Computed values

r2SCAN+rVV10 gives KAmSiSe4 in P21 a cohesive energy (E_coh) of 4.03 eV/atom, a mass density of 5.27 g/cm³ and a formation energy E_f calculated with spin–orbit coupling (SOC) of -1.295 eV/atom.